First-principles data

| crystal | symmetry | method | remark | ΔH_f [eV atom⁻¹] | measured |
|---|---|---|---|---|---|
| cubic LiNbIrIn | F-43m, #216 | RPA@r2SCAN | doubtful: it includes the strain energy of another functional's geometry | -0.5 | - |
| tetragonal Pd8In | I4/mmm, #139 | HSE | doubtful: it includes the strain energy of another functional's geometry | -0.3 | - |
| AuCu3-type PuAl3 | - | PET-OMat-S (machine-learned potential) | - | -0.3 | PuAl3 (phase not stated): formation enthalpy -180.8 kJ/mol |
| tetragonal TaVNi12Ga2 | I4/mmm, #139 | GGA-PBEsol | - | -0.4 | - |